## KIF (I4/mmm)
DFT-PBEsol results
remark: without LO-TO splitting
top optical phonon: 291 cm-1

## Ca2TlIO6 (R3)
GAM results
remark: without LO-TO splitting
top optical phonon: 662 cm-1

## tetragonal Na2MgSiS4 (I-42m)
vdW-DF2 results
remark: without LO-TO splitting
top optical phonon: 470 cm-1

## CrCo2Al (Fm-3m), -1% biaxial strain in the (001) plane
hybrid DFT (HSE06) results
remark: without LO-TO splitting
top optical phonon: 361 cm-1

## rhombohedral KOsF6 (R-3m)
DFT (r2SCAN) results
remark: without LO-TO splitting
top optical phonon: 682 cm-1

## tetragonal YAgZnAl2 (I4mm), at the lattice parameters of YCuZnAl2
hybrid DFT (HSE06) results
remark: without LO-TO splitting
top optical phonon: 329 cm-1

## tetragonal Mg2CdZn2Se5 (I-4m2)
PET-OMAD-S (machine-learned potential) results
remark: without LO-TO splitting
top optical phonon: 324 cm-1

## tetragonal FrBa2F5 (I4/mmm), at the lattice parameters of FrPb2F5
DFT (r2SCAN) results
remark: without LO-TO splitting
top optical phonon: 373 cm-1

## Ga5P2As3 (C2), on the lattice of In5P2As3
DFT (r2SCAN) results
remark: without LO-TO splitting
top optical phonon: 266 cm-1

## tetragonal TiCoNiGa (I-4m2), at 4 GPa
DFT (r2SCAN) results
remark: without LO-TO splitting
top optical phonon: 316 cm-1

## cubic Sc3ZnO (Pm-3m)
SevenNet-l3i5 (machine-learned potential) results
remark: without LO-TO splitting
top optical phonon: 350 cm-1

## monoclinic Lu2Ti2O7 (C2/m), uniaxial strain ∥ [001]: +1.5%
DFT-PBEsol results
remark: without LO-TO splitting
top optical phonon: 836 cm-1

## FrRbAg2Te2 (P-3m1)
PET-MAD-S 1.6+D3(BJ) (machine-learned potential) results
remark: without LO-TO splitting
top optical phonon: 132 cm-1

## tetragonal CsPbBr3 (I4/mcm)
DFT-PBEsol results
remark: without LO-TO splitting
top optical phonon: 155 cm-1

## CaLa2Ga3 (P4/mmm)
DFT-PBEsol results
remark: without LO-TO splitting
top optical phonon: 181 cm-1

## orthorhombic Mo2PtNi (Pmmm)
PET-OMAD-S (machine-learned potential) results
remark: without LO-TO splitting
top optical phonon: 229 cm-1

## monoclinic MgZnCd2Te4 (Cm), +1.5% equibiaxial strain in (010)
DFT (r2SCAN) results
remark: without LO-TO splitting
top optical phonon: 253 cm-1

## L12 CrPd3 (Pm-3m)
PET-OMat-S (machine-learned potential) results
remark: not the ground state; without LO-TO splitting
top optical phonon: 215 cm-1

## tetragonal MgCdPb2N4 (I-4)
DFT (r2SCAN) results
remark: without LO-TO splitting
top optical phonon: 544 cm-1

## cubic CsPbCl3
DFT-PBEsol results
remark: without LO-TO splitting
top optical phonon: 137 cm-1

## Cu2GaAlTe4 (I-42m)
DFT (r2SCAN) results
remark: without LO-TO splitting
top optical phonon: 321 cm-1

## hexagonal Ni3Ge (P63/mmc), uniaxial strain ∥ [1-100]: -1.2%
PET-OMat-S (machine-learned potential) results
remark: without LO-TO splitting
top optical phonon: 294 cm-1

## monoclinic Ga2AlB3N2Sb4 (Cm)
DFT-PBEsol results
remark: without LO-TO splitting
top optical phonon: 1157 cm-1

## hexagonal FePd5 (P-62m)
EAM (force field) results
remark: without LO-TO splitting
top optical phonon: 216 cm-1